Computed values

Sc$_3$GeS$_2$ (Immm)
functional: r²SCAN
rms displacement at 298 K (Sc, a): 0.080 Å
rms displacement at 298 K (Sc, b): 0.079 Å
rms displacement at 298 K (Sc, c): 0.080 Å
rms displacement at 298 K (Ge, a): 0.072 Å
rms displacement at 298 K (Ge, b): 0.068 Å
rms displacement at 298 K (Ge, c): 0.070 Å

Cu2BeSiS4 (I-42m)
functional: r²SCAN
rms displacement at 298 K (Cu, c): 0.101 Å
rms displacement at 298 K (Cu, perpendicular to c): 0.114 Å
rms displacement at 298 K (Be, c): 0.098 Å
rms displacement at 298 K (Be, perpendicular to c): 0.096 Å
rms displacement at 298 K (Si, c): 0.079 Å
rms displacement at 298 K (Si, perpendicular to c): 0.077 Å

MnZr$_2$TaO$_8$ (C2/m)
functional: r2SCAN+U
rms displacement at 298 K (Ta, a): 0.064 Å
rms displacement at 298 K (Ta, b): 0.059 Å
rms displacement at 298 K (Ta, c): 0.064 Å
rms displacement at 298 K (O, a): 0.082 Å
rms displacement at 298 K (O, b): 0.082 Å
rms displacement at 298 K (O, c): 0.075 Å

ZnInAsTe (R3m)
functional: r2SCAN+rVV10
rms displacement at 298 K (Zn, c): 0.121 Å
rms displacement at 298 K (Zn, perpendicular to c): 0.126 Å
rms displacement at 298 K (In, c): 0.117 Å
rms displacement at 298 K (In, perpendicular to c): 0.113 Å
rms displacement at 298 K (As, c): 0.108 Å
rms displacement at 298 K (As, perpendicular to c): 0.105 Å